With r²SCAN, we obtain for B on Si's site with added H near the interface of nitrided SiO2 on the polar faces of 4H-SiC (3.7 Å into the 4H-SiC from interface 1, the Si face, (0001), of 4H-SiC against nitrided SiO2) (remark: one site in one model; not checked against measurements) a binding energy of H (positive for bound) referenced to the H interstitial 4.9 Å deep in 4H-SiC, E$_{F}$ at the valence-band maximum of 4H-SiC of 2.47 eV, an energy to release H into an interstitial site 4.9 Å into 4H-SiC, Fermi level mid-gap in 4H-SiC of 3.18 eV and a binding energy (positive if bound) relative to interstitial H 4.9 Å into the 4H-SiC, Fermi level at the CBM of 4H-SiC of 0.75 eV.